- Ca2GeS3 (Immm, no. 71): r2SCAN (remark: has imaginary modes) electronic permittivity 8.01, refractive index 2.83, birefringence 0.700, reflectance below the gap 0.228, electronic polarisability 22.3 Å³ per formula unit, highest polar longitudinal frequency 334 cm-1